crystal, case, method, shortest bond between an Cu atom of the adsorbate and an Cu atom of the surface [Å], "d(O_ads–Cu_surf), shortest [Å]", longest C–C bond in the adsorbed species [Å], maximum Cu–O bond distance in the adsorbate [Å], maximum C–O bond distance in the adsorbate [Å]
Cu(acac) adsorbed on Cu(111), acac: acetylacetonate, rev-vdW-DF2, 2.40, 2.10, 1.51, 2.10, 1.29